Relaxed structures from a DFT study of an O vacancy near the interface of amorphous La2O3 on amorphous SiO2

They can include metastable forms and reference structures, such as a clean host or a free molecule. Learned potentials proposed many of the starting structures, and made any amorphous part.

A periodic cell (La72O247Si70, charge -2), relaxed in HSE06:
389
Lattice="11 11 0 -11 11 0 0 0 26.0342" pbc="T T T"
Si 1.351 3.88 0.094
La -6.14 10.45 0.07
La 4.893 10.439 0.105
Si 1.345 14.878 0.074
O -5.336 8.11 0.244
O 5.673 8.101 0.253
O 0.967 8.193 0.327
O 0.963 19.168 0.327
O -3.62 10.798 0.542
La -9.7 11.863 0.484
La 1.309 11.862 0.485
O 7.389 10.806 0.583
La -2.287 3.024 0.823
O -1.055 11.4 0.819
O 9.951 11.403 0.84
La -2.313 14.002 0.782
O 0.103 3.224 0.88
O 2.709 3.32 0.858
O 0.089 14.244 0.865
O 2.702 14.34 0.855
La -0.694 17.455 0.932
La -0.676 6.49 1.001
O -8.013 10.471 1.086
O 3.009 10.492 1.092
La 2.803 7.045 1.441
La 2.794 17.978 1.406
O -4.897 14.299 1.542
O 6.125 14.287 1.539
O -2.213 15.95 2.2
O -2.195 4.958 2.259
La -3.794 8.996 2.426
O -5.644 10.587 2.402
O 5.386 10.579 2.434
La 7.228 8.98 2.502
O -1.526 19.211 2.54
O -1.55 8.259 2.572
O 0.89 17.114 2.598
O 0.894 6.226 2.662
La -4.534 5.321 2.802
O -2.424 13.036 2.82
La -4.526 16.323 2.833
O 4.105 5.694 2.918
O -9.74 11.87 2.923
O 1.248 11.887 2.911
O 8.598 13.035 2.863
O 4.092 16.674 2.914
La -0.964 11.02 3.292
La 10.04 11.034 3.312
La 2.729 3.818 3.359
O -8.207 8.281 3.362
O 2.894 8.336 3.368
La -4.662 12.533 3.427
La 6.352 12.534 3.432
La 2.72 14.78 3.369
La -7.88 10.599 3.463
La 3.135 10.644 3.49
O -4.643 7.486 3.965
O 6.384 7.473 4.033
O 4.083 13.161 4.018
O -6.965 13.163 4.059
La -1.383 14.866 4.223
La 0.129 18.523 4.244
La -1.444 3.873 4.344
O 7.899 10.235 4.348
O -3.156 10.277 4.285
La 0.055 7.552 4.363
O -4.052 4.067 4.546
O -4.044 15.057 4.563
O 0.982 3.614 4.87
La -7.015 7.107 4.948
O 0.262 9.811 4.926
O 0.978 14.595 4.888
O 0.306 20.768 4.879
La 3.978 7.132 4.972
O -0.952 12.626 5.016
O -0.906 1.603 5.066
O 3.561 4.871 5.581
O 3.578 15.865 5.583
O -1.007 16.759 5.608
O -0.936 5.728 5.686
O 6.34 12.445 5.745
O -4.672 12.451 5.726
La 1.228 1.486 5.777
La 1.155 12.427 5.843
O 2.967 10.715 5.938
La -3.651 8.571 5.982
O -8.027 10.684 5.968
O 1.785 7.339 6.08
La 7.333 8.529 6.094
O 1.781 18.303 6.061
La -5.663 14.485 6.205
La 5.37 14.504 6.208
La -2.558 12 6.486
La 8.452 11.971 6.521
La 1.429 5.088 6.758
O -5.812 8.18 6.802
O 5.184 8.179 6.835
La 1.445 16.063 6.767
La 1.315 20.4 7.039
La 1.24 9.405 7.157
O -1.904 8.081 7.339
O -2.289 3.094 7.53
O -2.281 14.09 7.542
O -3.712 10.273 7.615
O 7.32 10.278 7.631
La 4.794 10.594 7.612
O 1.473 2.717 7.713
La -6.186 10.509 7.681
O 10.561 10.995 7.682
O -0.437 11.207 7.652
O 1.484 13.744 7.727
La -2.198 16.568 7.76
O -2.239 18.866 7.769
La -2.114 5.803 7.958
O -4.73 15.938 8.022
O -4.727 4.965 8.061
O 4.992 13.05 8.245
O -5.993 13.008 8.268
O -0.054 5.156 8.609
O 2.792 10.18 8.631
O -0.088 16.184 8.575
O -8.234 9.948 8.682
O 2.929 5.306 8.835
O 2.9 16.345 8.822
La -6.161 6.744 9.041
La 4.815 6.761 9.063
La 9.255 9.728 9.144
La -1.878 9.763 9.078
La -0.483 2.823 9.166
La -0.444 13.755 9.153
La 7.016 13.976 9.219
La -3.996 13.956 9.255
La -7.855 13.869 9.368
La 3.149 13.9 9.386
O -5.842 9.107 9.787
O 5.115 9.089 9.792
O -2.21 12.386 9.947
O 8.85 12.311 9.962
O -2.366 4.372 10.125
O -2.443 15.527 10.116
La 1.149 17.035 10.428
La 1.239 5.959 10.456
O -0.078 19.398 10.453
O 1.161 3.58 10.723
O 1.119 14.629 10.723
La 2.885 9.875 10.828
La -7.989 9.789 10.888
O -8.272 12.181 10.959
O 2.679 12.227 10.968
O -5.031 6.468 11.132
O 6.141 6.557 11.097
O 3.227 7.175 11.098
O 3.121 18.253 11.087
O 8.449 9.823 11.396
O -2.496 9.972 11.439
O 6.489 13.382 11.528
O -6.835 14.8 11.513
O 4.143 14.79 11.522
La -4.49 8.741 11.585
O -4.452 13.457 11.558
La 6.352 8.842 11.654
La -2.924 5.43 11.994
La -2.971 16.333 12.102
La -2.45 12.164 12.174
La 8.516 12.174 12.151
O -5.994 10.528 12.386
O 4.894 10.534 12.437
Si -5.612 14.183 12.4
Si 5.382 14.175 12.394
La 2.025 2.546 12.572
La -0.818 8.734 12.622
La 1.994 13.593 12.582
La -0.751 19.722 12.591
O -0.267 6.291 12.675
La 4.26 17.082 12.742
O -0.347 17.232 12.663
La 4.258 6.087 12.779
O 0.007 1.463 12.94
O -9.457 9.648 12.997
O 1.515 9.64 13.033
O 0.01 12.474 13.023
O -2.154 3.4 13.193
O 1.972 5.02 13.223
O -5.011 15.449 13.195
O 6.003 15.436 13.166
O 1.942 16.041 13.205
O -2.157 14.394 13.258
O -2.816 18.587 13.35
O -2.807 7.618 13.41
O -6.359 13.069 13.367
O 4.615 13.086 13.39
Si -6.207 11.458 13.654
Si 4.73 11.482 13.701
Si 0.574 16.607 13.839
Si 0.605 5.614 13.853
O -5.314 7.706 13.855
O 5.687 7.696 13.878
O 9.501 10.695 13.948
O -1.511 10.685 14.001
O -7.652 11.157 14.348
Si -0.406 0.788 14.362
Si -8.952 10.176 14.417
O 3.294 11.197 14.411
Si -0.414 11.772 14.428
Si 2.023 10.169 14.451
Si -3.895 7.747 14.606
Si 7.134 7.741 14.578
Si -1.549 3.5 14.667
O -0.243 4.486 14.672
O -4.912 11.35 14.654
O 6.049 11.339 14.668
Si -1.53 14.487 14.725
O -0.224 15.473 14.702
O 0.957 17.813 14.922
O 0.988 6.783 14.97
O -10.109 11.108 15.115
O -1.056 2.04 15.228
O 0.86 11.064 15.187
O -8.498 8.895 15.322
O 2.526 8.889 15.338
O -1.06 13.029 15.296
O 3.566 6.365 15.447
O -3.69 9.133 15.443
O 7.35 9.145 15.383
O 3.539 17.361 15.423
O -2.708 4.094 15.669
O -3.612 6.584 15.713
O -2.686 15.104 15.711
O -3.564 17.594 15.699
Si 2.237 18.366 15.726
Si 2.259 7.365 15.754
Si -4.308 10.529 15.913
Si 6.699 10.513 15.9
O 5.653 15.742 16.205
O -5.317 15.769 16.224
Si -3.745 5.124 16.355
Si -3.718 16.15 16.377
Si 4.273 5.431 16.622
Si 4.248 16.418 16.593
O -3.19 11.402 16.704
O 7.813 11.401 16.678
O 5.488 10.208 16.932
O -5.55 10.277 16.924
O 3.155 4.316 16.991
O 3.121 15.31 16.959
O 2.101 18.36 17.344
O 2.123 7.362 17.371
O 1.007 2.882 17.736
O 0.996 13.873 17.743
O 4.509 6.426 17.878
O 4.483 17.409 17.853
O -3.372 5.151 17.953
Si -2.702 12.164 18.031
Si 8.31 12.154 18.008
O -3.349 16.184 17.973
O -1.082 1.34 18.089
O -1.093 12.335 18.131
Si 2.408 3.537 18.192
O -3.403 13.614 18.185
O 7.595 13.592 18.187
Si 2.402 14.531 18.177
Si 3.358 7.438 18.425
Si 3.341 18.432 18.397
O -7.065 8.905 18.543
Si -5.802 9.887 18.456
Si 5.213 9.879 18.476
O 3.938 8.915 18.582
O -7.571 13.375 18.645
O 3.435 13.376 18.617
Si -0.221 2.547 18.742
Si -0.222 13.545 18.764
O -1.205 3.83 18.893
Si -2.826 3.943 18.879
O -1.199 14.833 18.916
Si -2.819 14.958 18.887
O -4.457 9.174 19.056
O 6.538 9.162 19.112
O -6.161 11.222 19.297
O 4.863 11.242 19.274
O 7.897 11.347 19.332
O 1.974 4.529 19.407
O -3.137 11.374 19.361
O 1.986 15.523 19.398
O 2.867 6.932 19.85
Si -7.221 12.312 19.806
Si 3.794 12.323 19.785
O 2.853 17.937 19.827
Si -3.38 9.935 20.005
Si 7.63 9.94 20.028
O 0.372 2.165 20.209
O -1.93 9.237 20.223
O 0.388 13.169 20.225
O 9.066 9.221 20.254
O -8.56 11.551 20.29
O 2.46 11.555 20.273
O -3.314 4.065 20.416
O -3.329 15.075 20.414
Si 2.515 16.536 20.537
Si 2.513 5.532 20.551
O -6.582 13.177 21.017
O 4.425 13.198 20.993
O 3.847 4.825 21.105
Si -9.888 12.023 21.099
Si 1.134 12.014 21.094
O 3.854 15.844 21.104
O 0.324 8.204 21.209
O 0.089 10.799 21.174
O 0.335 19.214 21.213
O 0.066 21.81 21.194
Si -0.728 9.423 21.319
Si -0.728 20.421 21.341
O -4.153 10.14 21.396
O 6.878 10.215 21.419
O 1.492 5.942 21.748
O 1.488 16.939 21.732
Si -6.585 14.54 21.879
Si 4.421 14.553 21.869
Si -3.513 3.821 21.997
Si -3.523 14.83 21.992
O 2.858 8.117 22.226
O 2.864 19.099 22.228
Si 1.342 7.497 22.256
O -5.101 14.888 22.348
O 5.907 14.893 22.344
Si 1.344 18.488 22.254
O -9.361 12.578 22.525
O 1.667 12.552 22.524
O -2.983 13.376 22.49
O 8.015 13.361 22.495
O -1.454 9.438 22.747
O -2.809 4.983 22.846
O -2.831 16.01 22.824
O -1.443 20.422 22.774
Si -4.691 10.095 22.883
Si 6.31 10.125 22.894
O 4.759 9.709 23.031
O -6.243 9.691 23.057
O -7.467 14.328 23.215
O 3.535 14.329 23.202
Si -7.131 8.383 23.441
Si 3.871 8.406 23.433
O -4.62 11.555 23.564
O 6.373 11.571 23.61
O -3.828 9.03 23.728
O 7.167 9.05 23.734
O -6.112 7.197 23.805
O 4.894 7.223 23.799
O 0.841 7.784 23.756
Si -8.536 13.203 23.785
Si 2.482 13.194 23.782
O 0.84 18.771 23.755
Si -2.246 8.712 23.927
Si -3.453 12.66 23.883
Si 7.557 12.668 23.904
O -1.995 7.142 23.957
O -2.025 18.146 24.004
Si -2.257 19.72 23.952
Si -2.672 5.7 24.292
Si -2.706 16.695 24.285
O -2.212 11.865 24.57
O 8.791 11.862 24.591
O 1.377 3.019 24.68
O 1.379 13.992 24.675
O -7.955 8.707 24.806
O 3.05 8.727 24.801
O -10.056 10.333 24.762
O 0.95 10.349 24.754
O -7.644 12.325 24.797
O 3.386 12.339 24.802
O -4.042 13.709 24.92
O 6.991 13.736 24.934
O -4.122 6.011 24.977
Si 1.347 8.842 24.952
O -4.16 16.975 24.974
Si 1.342 19.826 24.956
Si -5.488 6.837 25.288
Si 5.492 6.841 25.287
O -1.816 15.928 25.336
O -1.793 4.96 25.373
O -1.824 9.311 25.36
O 9.169 9.316 25.383
La -6.151 14.51 25.765
La 4.858 14.48 25.765
Si -2.179 10.83 25.871
Si 8.821 10.834 25.898
O 1.346 16.452 25.948
O 1.346 5.457 26.021
O 4.505 5.783 25.986
O 4.551 16.761 26
